DFT results

CaIr₂GaSi (P4/nmm) by r2SCAN => R(450 nm) 51 %, R(550 nm) 56 %, R(633 nm) 56 %, R(650 nm) 56 %
In₅Sn₄Bi (P4/mmm) by r2SCAN => shear modulus G 6.5 GPa, elastic modulus 18.6 GPa, Poisson ratio (ν) 0.43, ρ_calc 7.65 g/cm^3, bulk modulus 46.4 GPa, elastic anisotropy (universal index) 3.1
Ca₂GeSe₄ (P2₁) by r2SCAN+rVV10 => average net Bader charge per Ca atom 1.52 e, average net Bader charge per Ge atom 1.02 e, average net Bader charge per Se atom -1.02 e
SrEu₂(PO₄)₂ (R-3m) by r2SCAN => density of states effective mass for electrons 2.3 m0, Nc at 300 K 8.9e+19 cm⁻³, ΔE to next CB (same spin) 0.00 eV, energy offset to the CBM of the other spin channel 0.68 eV, splitting between the top valence band and the next same-spin band 0.00 eV